DFT results

We ran r²SCAN+rVV10 on N2 adsorbed on Si0.5Ge0.5(100)-(2×1), with one Cl on each dimer atom (coverage 0.82 per nm², intact) (remark: one random arrangement of the alloy) and found that its net atoms-in-molecules (Bader) charge on the adsorbate is 0.00 e and its ΔE_vac on adsorption is -0.01 eV.

We ran optB88-vdW//r²SCAN+rVV10 on benzotriazole adsorbed on bare (110) face of tungsten (1.13 nm² supercell) (remark: not checked against measurements) and found that its molecular adsorption energy (negative if bound) is -3.42 eV.

We ran LAK + defect scattering theory on a titanium-on-aluminum substitution (TiAl) in monoclinic CuAl [C2/m, no. 12] (Al site, Wyckoff position 4i, nearest neighbor Cu at 2.43 Å, β = 125°) (remark: not checked against measurements) and found that its isotropic average of the dilute-limit defect resistivity per at.% is 24.3 μΩ cm per at.%.

When a Ga atom (with a share of the trapped electrons; neighbours O at 1.85, 1.86 and 1.87 Å; nearest metal In at 2.48 Å; 4.38 Å from the defect) at interstitial H (charge -1; as a hydroxyl; nearest metals Ga at 2.3 Å, Ga at 2.4 Å, In at 2.6 Å, Ga at 2.8 Å and Ga at 3.0 Å) in In-Ga-O in the amorphous phase (In:Ga at. ratio 1:5) is calculated with DFT-r2SCAN (remark: a learned potential made the glass; metals trap two of the electrons, and in HSE06 such forms are almost never as stable as charge +1), the n_s(defect) − n_s(no defect) within the same atom's sphere is 0.10.

We ran r²SCAN-D4//ωB97X-D3(BJ) on Pt(CO)2(NH3)(g) dissociating to Pt(CO)(NH3)(g) and CO(g) (remark: not checked against measurements) and found that its bond dissociation energy D_0 is 0.92 eV.

When atomic H adsorbed on Ru(0001) precovered with 1.3 (EtCp) per nm² (1.59 nm² cell) is calculated with rev-vdW-DF2 (remark: this method missed its lab check on clean surfaces; the clean surface's cell may differ in width), the ΔΔE_ads vs. clean surface (positive = weaker binding) is 0.05 eV.

We ran HSE06-D3(BJ)//r²SCAN+rVV10 with a CCSD(T) cluster correction on the reaction SiH3CH3(g) → SiH3* + CH3* (dissociative adsorption) at two bonded surface atoms (bare Ge and bare Ge) on H-terminated Ge(110) except at the reaction site (1.36 nm² surface cell) (remark: not checked against measurements) and found that its E_ads before reaction (negative = bound) is -0.44 eV and its reaction energy from separated reactants to product is -1.68 eV.

When one H2O molecule + free-standing holey graphene (six-atom ring vacancy, 6 rim atoms each decorated with a single H) (at the maximum of the minimum-energy path through the sheet) is calculated with r²SCAN+rVV10, the adsorbate harmonic frequency with the sheet frozen (7th highest mode) is 323 1/cm, the adsorbate harmonic frequency with the sheet frozen (8th highest mode) is 247 1/cm and the ν‡ along the reaction coordinate (sheet held fixed) is 148 1/cm.

We ran ωB97M-V/SMD//B3LYP-D4 on the aqueous cleavage of the Si-Si bond of SiH2(OH)-SiH2BH3⁻ (a cluster model of boron-doped silicon) by OH⁻ (3 further explicit waters, etchant at 1 mol/L, associative path) (remark: this method missed its lab check; the change with temperature is unreliable; continuum solvation is poor at so high a charge; B3LYP-D4 and ωB97M-V disagree, so the saddle may be misplaced) and found that its overall free-energy barrier ΔG‡ (80 °C, largest climb from the reactants or any earlier minimum) is 102.0 kJ/mol and its log10 of the Eyring rate constant per bond (s⁻¹) at 80 °C and 1 M etchant is -2.2.

We ran r²SCAN on r²SCAN+rVV10 geometries on a free-standing (101) film of 6 cation layers cut from rutile (P42/mnm) SnO2 (with 3 HF taken up on each face per 27 Å² cell) (remark: not checked against measurements) and found that its surface energy σ (mean of both faces, relative to the crystal and free HF at 0 K) is -1.03 J/m², its energy above the bulk rutile polymorph (P42/mnm) plus free HF at 0 K is -290.2 meV per cation and its adsorption energy per HF relative to the bare film (negative if favorable) is -1.555 eV.

We ran ωB97M-V/SMD//B3LYP-D4 with no outer waters on Zn(NH3)6²⁺ (aq) (oct., spin mult. 1) and found that its highest occupied molecular orbital (HOMO) energy is -9.992 eV, its LUMO energy (may be a diffuse state) is 0.691 eV, its ΔE_solv (continuum model) is -770.7 kJ/mol and its magnitude of the dipole moment with the center of mass as origin is 0.03 D.

We ran DFT-r2SCAN on a Ga atom (bonded to 4 O; 3.71 Å from the defect) at interstitial H (charge -1; as H on metal; nearest metals In at 1.8 Å, Ga at 1.9 Å, Ga at 3.2 Å, In at 3.3 Å and Ga at 3.7 Å) in In-Ga-O in the amorphous phase (In:Ga at. ratio 1:2) (remark: such values missed their lab check; a learned potential made the glass; usually not the lowest form at this charge) and found that its C_Q(⁷¹Ga) is 20.7 MHz and its η_Q is 0.86.